DFT results

PBEsol on r²SCAN geometries predicts that the coherent twin boundary on (111) in BN [F-43m] (a rotation twin, with 2×10²⁰ free electrons per cm³) (remark: not checked against measurements) has a fault energy per unit area of 84.5 mJ/m². hybrid DFT (HSE06) gives In-site W in ZnGaInO4 [No. 10] (cation-ordered structure, In site coordinated by 6 O, average distance 2.19 Å, total magnetic moment 0 μB for q = +3 and 1 μB for q = +2) (remark: such values missed their lab check) an emission FWHM at 0 K for hole capture in charge state +2 of 0.36 eV. scalar-relativistic PBE0 predicts that a single gas-phase pair of neutral Ge and W atoms (zero of energy at infinitely separated atoms, lowest electronic state obtained) (remark: not checked against measurements) has an interaction energy at a separation of 0.35 Å of 8191.0 eV, an interaction energy at a separation of 0.4 Å of 5548.6 eV, an interaction energy at a separation of 0.45 Å of 3894.8 eV, an interaction energy at a separation of 0.5 Å of 2800.6 eV, an interaction energy at a separation of 0.6 Å of 1479.1 eV and an interaction energy at a separation of 0.7 Å of 808.6 eV. hybrid DFT (HSE06) gives Ge-doped wurtzite ZnO with Ge on 4.17% of cation sites and charge-compensating vacancies on 4.17% of cation sites (stress-free, Zn44Ge2O48 SQS supercell, one configuration) (remark: the same calculation in r2SCAN+rVV10 missed its lab check) a high-frequency dielectric constant perpendicular to the c axis of 3.63 and a high-frequency dielectric constant parallel to the c axis of 3.68. r²SCAN+rVV10 predicts that an antiparallel PtSe2 homobilayer with an interlayer registry midway between AbC AcB and AbC BaC (stacking written from the bottom layer up, anion sites capitalized) (remark: not checked against measurements) has a relative energy ΔE (reference: AbC AcB stacking) of 25.08 meV per unit cell and an interlayer spacing d (between the facing atomic planes) of 3.125 angstrom. DFT (r2SCAN) gives an O atom (bonded to 1 In and 2 Ga at 1.86 to 2.06 Å) in non-crystalline In–Ga–Zn oxide with [In]:[Ga]:[Zn] = 1:4:1 (quenched structure 2, no defects) (remark: such values missed their lab check; a learned potential made the glass) a ¹⁷O quadrupolar coupling constant C_Q of 5.76 MHz and an asymmetry parameter of the nuclear quadrupole interaction of 0.59. r²SCAN+rVV10 predicts that a free-standing ZrO2 slab (parent phase: polar orthorhombic Pca21, orientation: (010), cation layers: 6) (polar axis: c, surface substitution: O by NH, 1 per face, cell area: 27 Å²) (remark: not checked against measurements; sensitive to the arrangement of H; the k-mesh can miss a band edge) has an electron affinity E_vac − E_C (bulk E_C, avg. of both faces) of 2.43 eV. rev-vdW-DF2 predicts that Zn-doped stepped Ru(10-15) (one dopant atom on the Ru site 0.8 Å below the surface) (remark: this method missed its lab check on pure metals) has a substitution energy of Zn for Ru relative to bulk Zn and bulk Ru of -0.65 eV and an impurity segregation energy, E(this site) − E(same site type 3.9 Å deep) of -1.08 eV. RPBE-D3//r²SCAN+rVV10 predicts that SiMe3(NHSiMe3) adsorbed on 4H-SiC(0001), with one H on each top Si atom (coverage 0.64 per nm², intact) (remark: not checked against measurements) has an E_ads (negative for stable adsorption) of -0.46 eV. r²SCAN+rVV10 gives an O atom (bonded to C, and to 2 Mo of the surface; O-C 1.30 Å, O-surface Mo 2.17 to 2.21 Å) of intact adsorbed W(CO)6 on Mo(110)-(2×1) with 0.5 ML of O in threefold hollow sites (at a coverage of 0.89/nm²) (remark: at best metastable, as a reacted form is lower) a height above the topmost non-hydrogen atom of the adsorbate-free surface of 0.7 angstrom. RPBE//rev-vdW-DF2 gives Zn(C2H5)2* → Zn(C2H5)* + C2H5* on Rh(111) (remark: it probably has a faster way to split; no saddle, as the path falls straight to the products; a reactant or product has no intact minimum) an apparent barrier along the proposed path, referenced to the gas-phase reactant of -0.09 eV. DFT (r2SCAN) predicts that a Si–O defect pair (Si_Ga–O_P) in zinc blende GaP (charge-state-specific ground-state geometry) (remark: the pair may not be bound; not checked against measurements) has a lowest of the three principal elastic dipole components, charge +2, Fermi level pinned to the VBM (positive = lattice dilation) of -7.7 eV, a median eigenvalue of P_ij for q = +2 and E_F = E_v (positive = lattice expansion) of 1.4 eV and a largest principal value of the elastic dipole tensor in charge state +2 with the Fermi level at the VBM (positive for lattice expansion) of 2.0 eV. rev-vdW-DF2 predicts that platinum atom replacing selenium in a free-standing 2H-WSe2 monolayer (remark: not checked against measurements) has a formation energy when neutral (from fcc Pt and solid Se) of 2.63 eV. transition-state theory on r²SCAN+rVV10 predicts that the reaction O-H* + Hf(NMe2)4 → O-Hf(NMe2)3* + HNMe2 (Hf(NMe2)4 = tetrakis(dimethylamido)hafnium) at a full inhibitor layer of butyltrihydroxysilane (bound by Si(nBu)(OH)3 + H* → SiC4H11O2* + H2O; 2.8 per nm²) on amorphous SiO2 with 4.1 OH per nm² (1.45 nm² cell, gas at 10 Pa) (remark: not checked against measurements; an unconfirmed saddle; one patch of a glass that a learned potential made; the separated products may be too high; the slab has a lower form; with estimated vibrations) has a log₁₀ of the net reaction rate per surface site (s⁻¹) at 150 °C, side reactions ignored of -2.0, a log₁₀ of the net reaction rate per surface site (s⁻¹) at 250 °C, side reactions ignored of -2.7 and a log₁₀ of the net reaction rate per surface site (s⁻¹) at 350 °C, side reactions ignored of -3.1. r²SCAN+rVV10 predicts that gadolinium and titanium co-doped monoclinic HfO2 (P21/c) on 12.5% and 6.25% of cation sites respectively, with 3.12% of O sites vacant for charge compensation (stress-free, Hf26Gd4Ti2O62 SQS supercell, one configuration) (remark: not checked against measurements; the polar phase is strongly distorted) has a total energy difference with respect to the polar Pca2_1 polymorph of -14.8 meV per formula unit. harmonic transition-state theory on rev-vdW-DF2 gives the reaction TaBr5* + AlI2* → TaBr4* + AlBrI2* on Al-terminated Al3Ta(110) (remark: this method missed its lab check on barriers; close to its periodic image, so may depend on the cell's size) a lg(k_f/s⁻¹) at 200 °C, site-normalised, unit coverages of 12.4, a lg(k_f/s⁻¹) at 300 °C, site-normalised, unit coverages of 12.4, a lg(k_f/s⁻¹) at 400 °C, site-normalised, unit coverages of 12.4 and a base-10 logarithm of the per-site reverse rate constant in s⁻¹ at 300 °C and unit coverages of -0.8. RPBE//rev-vdW-DF2 gives CH3C(O)CHC(O)CH2O adsorbed on Cu(111) (remark: the same calculation in rev-vdW-DF2 missed its lab check) a formation energy referenced to gas-phase CH4, H2O and H2 of 8.84 eV. ωB97M-V without VV10//ωB97X-D3(BJ) gives gaseous SnH(NMe2)2 (name: bis(dimethylamido)hydridotin) a dipole moment μ of 0.80 D. r²SCAN on r²SCAN+rVV10 geometries gives the adsorbed product of the step SiMe2(NMe2)2 → SiMe2(NMe2)* + NMe2* on bare TiN(100) (coverage 0.86 per nm²) (remark: the product may have lower forms) a work function after adsorption of 2.93 eV. r²SCAN on r²SCAN+rVV10 geometries predicts that a C atom (bonded to 3 H and Si; one of 3 alike) of intact adsorbed SiHMe3 on bare NiAl(110) (coverage 1.08 per nm²) has a net Bader charge of the carbon atom in the ground state of -0.78 e. r²SCAN+rVV10 gives Zr-alloyed SrTiO3 perovskite with 1 Zr on the Ti sublattice per 4 formula units ((110) epilayer with 0% biaxial strain, sp. gr. P1, pseudocubic a ≤ b) (remark: not checked against measurements; for one orientation of the dopants; the cell is polar, so this may be a frozen ferroelectric's response; omits the quantum motion that keeps real SrTiO3 non-polar; includes local shifts around the defects) a formal-charge ionic polarization of 12.9 μC/cm2. hybrid DFT (HSE06) gives V_O near the a-Al2O3/a-InGa3Zn2O8 interface (a-InGa3Zn2O8 side, 0.8 Å from interface 2, local coordination 1 Al + 2 Ga, Fermi level at the valence band maximum of a-InGa3Zn2O8, O2 molecule reference) (remark: one site in one model; a lower structure may be missing; not checked against measurements) an E^f (q = +2) of -2.66 eV. HSE06-D3(BJ)//r²SCAN+rVV10 gives the reaction Ga(C2H5)3(g) → Ga(C2H5)2* + C2H5* (dissociative adsorption) at two neighbouring rebonded atoms at a step's foot (bare Si and bare Si) on Si(001)-(2×1):H surface with SB steps of the rebonded type, bare only at the reaction site (periodic surface cell, 4.73 nm²) (remark: not checked against measurements) an E_ads before reaction (negative = bound) of -1.18 eV and a ΔE_rxn from the separated reactants to the product of -3.49 eV. rev-vdW-DF2//r²SCAN+rVV10 predicts that the reaction N-H* + Hf(OtBu)4 → N-Hf(OtBu)3* + tBuOH (Hf(OtBu)4 = tetrakis(tert-butoxo)hafnium) at a full inhibitor layer of butanal (bound by butanal → C4H8O*; 0.9 per nm²) on a-Si3N4 with 4.3 NH2/nm² and 4.3 NH/nm² (simulation cell cross-section 1.16 nm²) (remark: not checked against measurements; its edge-sharing tetrahedra may be unusually reactive; one patch of a glass that a learned potential made; the separated products may be too high; the slab has a lower form) has a reaction energy to the fully separated products, referenced to the separated reactants of -0.37 eV. PBEsol ΔSCF on r²SCAN+rVV10 geometries predicts that an In atom (in C2H6In; bonded to 2 C, and to 2 F of the surface) of reacted InMe3 (split into C2H6In (on F) and CH3 (on Hf)) on monoclinic HfO2(-111) fluorinated to 18.3 F atoms/nm² (at a coverage of 0.76/nm²) (remark: not checked against measurements; the surface is metastable, as it has a lower form; other products may be lower) has an In 3d5/2 binding energy shift relative to In bonded to 3 C in gas-phase trimethylindium of 1.48 eV. r²SCAN + transition-state theory gives oxygen vacancy (V_O) in amorphous gallium zinc oxide with Ga:Zn = 2:1 (168-atom model no. 1) (remark: a learned potential made the glass; not checked against measurements) an E_a(D) of the defect (q = +2, 100–400 °C) of 1.90 eV and a lg(D_0 / cm² s⁻¹), charge state +2, Arrhenius fit over 100–400 °C of -1.4. r²SCAN with HSE06 band edges gives N-site H in wurtzite GaN [No. 186] a zero-phonon energy for hole capture at a centre of charge 0 of 2.00 eV, a lattice relaxation energy for hole capture by the 0 charge state of 0.92 eV and an emission FWHM at 300 K for hole capture in charge state 0 of 0.63 eV. LC-ωPBE-D3(BJ)/SMD//B3LYP-D4 gives the reaction of H2SO4 with Ga(OH)2(H2O)–NHGa(OH)2(H2O) (model compound for GaN) that cleaves the Ga–N linkage in aqueous solution (3 additional explicit water molecules, 1 M preassociated etchant, incoming ligand binds to the metal first) (remark: this method missed its lab check; includes the metal's uptake of water; the metal may hold too few waters; forms with a further bridge, which can be much lower, were left out) a relative Gibbs energy of the pre-reactive complex (25 °C, separated reactants as zero) of -40.4 kJ/mol, an intermediate free energy referenced to the free reactants (bond not yet broken, entering group other than water bonded to the metal, 25 °C) of -64.5 kJ/mol, a Gibbs free energy of TS2 (Ga–N bond cleavage) relative to the separated reactants at 25 °C of 3.6 kJ/mol and a G_rel of the product complex (25 °C, reference: infinitely separated reactants) of -64.4 kJ/mol. harmonic transition-state theory on RPBE//rev-vdW-DF2 predicts that the surface reaction Al(CH3)F2* → Al(CH3)F* + F* on the Al-terminated γ-TiAl(110) surface has a log10 k_fwd (s⁻¹) at 200 °C of 7.1, a log10 k_fwd (s⁻¹) at 300 °C of 8.2, a log10 k_fwd (s⁻¹) at 400 °C of 8.9, a base-10 logarithm of the per-site reverse rate constant in s⁻¹ at 300 °C and unit coverages of 11.6 and a common logarithm of the reaction probability per molecule striking the surface from the gas at 300 °C of 0.0. DFT (r2SCAN) gives Ta dissolved in TiSi2 [No. 70] (chemical-potential range limited by precipitation of the pure elements or by vacancies forming spontaneously, without other compounds as competing phases) (remark: not checked against measurements; a lower, disordered structure isn't counted; this route is in doubt) an equilibrium activation energy for diffusion by the interstitial mechanism, relative to its most stable site (Ti-rich limit) of 4.17 eV and an equilibrium activation energy for diffusion by the interstitial mechanism, relative to its most stable site (Si-rich limit) of 5.76 eV. r²SCAN+rVV10 gives a rearranged bare (010)-oriented beta-Ga2O3 surface after adsorbing 20.4 × 10¹⁴ H atoms/cm² (1.37 nm^2 surface supercell) (remark: a rebuilt layer, which a real surface needn't reach) a q_Ga from Bader analysis before modification, averaged over surface Ga that will bond to 1 added H of 1.94 e, an average Bader charge on surface Ga atoms with 1 added H, after surface modification of 1.70 e, a mean d(Ga–O) of intact back bonds, pre-modification, surface Ga receiving 1 added H of 1.960 angstrom and a post-modification average Ga–O back-bond distance (unbroken bonds) at surface Ga sites with 1 added H of 1.913 angstrom. LAK ΔSCF on r²SCAN geometries gives an In atom (neighbours O at 2.13, 2.15, 2.18, 2.22, 2.32 and 2.36 Å; nearest metal Ga at 2.89 Å) in non-crystalline In–Ga–Zn oxide with [In]:[Ga]:[Zn] = 1:1:4 (quenched structure 4, no defects) (remark: not checked against measurements; a learned potential made the glass) an In 3d core-level binding energy shift relative to the In average in the defect-free film of 0.00 eV.